Calculated properties

compound; space group; system; method; result; experiment
perovskite lanthanum vanadium trioxide; Pnma, No. 62; -; r2SCAN+U; E_form -3.27 eV per atom; -
Ag3Au5S4; R-3m; -; HSE; calculated smallest direct band-gap energy Eg,dir 1.50 eV; -
Ge2Si; P42/ncm, No. 138; -; r2SCANh; calculated E_gap 1.33 eV; -
Si4TiV; F222, No. 22; -; r²SCAN; "shear modulus 135 GPa; Young's modulus of elasticity 318 GPa"; -
Ba2Ti3O8; C2/m; -; r²SCAN; "crystallographic density Dx 4.83 g cm⁻³; energy relative to competing phases 77 meV atom⁻¹; E_coh 6.47 eV per atom"; Ba2Ti3O8 (phase not stated): density 5.91 g/cm³
Ge2PbTe4; R-3m, No. 166; start: r²SCAN; G₀W₀@r2SCAN; "inelastic lifetime τ of 2 eV electrons in the G0W0 approximation 19.3 fs; hot-electron inelastic mean free path at 2 eV calculated with G0W0 10.1 nm; G0W0 quasiparticle lifetime of holes 2 eV below the Fermi level 3.3 fs; G0W0 hole inelastic mean free path at 2 eV 2.2 nm; hot-electron inelastic mean free path at 5 eV calculated with G0W0 1.6 nm"; -
CsSrAsSe4; Pnma; -; HSE; calculated E_gap 2.16 eV; -
MgZnO2; P-4m2; temperature: 300; GGA-PBEsol; "lattice thermal conductivity along the most conductive direction at 300 K from the Boltzmann transport equation with PBEsol 42.97 W m⁻¹ K⁻¹; κl,avg (300 K, isotopically pure, BTE, PBEsol) 42.17 W m⁻¹ K⁻¹; τ_4ph⁻¹/τ_tot⁻¹ of heat-carrying modes (300 K, BTE, PBEsol) 6.5 %; mean free path at which the normalised cumulative κph reaches 0.5 at 300 K in PBEsol BTE calculations 85.5 nm; PBEsol lattice thermal conductivity κa at T = 300 K from the Peierls–Boltzmann equation 42.97 W m⁻¹ K⁻¹; κph,b (300 K, PBEsol BTE) 42.97 W m⁻¹ K⁻¹"; -
RbMgAlP2; P2/m; temperature: 300, mass of: Rb, mass: 39.1; Boltzmann equation in r2SCAN, with Rb's mass set to 39.1; "off-diagonal share of the phonon thermal conductivity at 300 K from r2SCAN Boltzmann transport with one atomic species assigned a different mass 2.17 %; four-phonon contribution to the total scattering rate of heat-carrying phonons at 300 K with one element's mass modified (BTE, r2SCAN) 9.5 %; phonon mean free path at 50% cumulative lattice thermal conductivity at 300 K (BTE, r2SCAN, one element's mass changed) 26.7 nm; lattice thermal conductivity along the a axis at 300 K from the Boltzmann transport equation in r2SCAN with the atomic mass of one element changed 6.18 W m⁻¹ K⁻¹; κl,b (300 K, BTE, r2SCAN, mass substitution on one element) 8.04 W m⁻¹ K⁻¹; r²SCAN Boltzmann transport lattice thermal conductivity κ_lat along c at 300 K with an artificial mass for one element 2.74 W m⁻¹ K⁻¹"; -
As2Be3SiTe2; P-4m2, No. 115; temperature: 300, grain: 100; r2SCAN+rVV10; lattice contribution to the c-axis thermal conductivity at 300 K from Boltzmann transport theory at the r2SCAN level 42.86 W m⁻¹ K⁻¹; -
CaInNaPbSe4; Imma, No. 74; (110) surface plane; r²SCAN; E_surf 0.28 J/m^2; -
Sc2Ti2O7; Cm; -; r²SCAN; "shear modulus 62.1 GPa; Young's modulus of elasticity 166 GPa"; -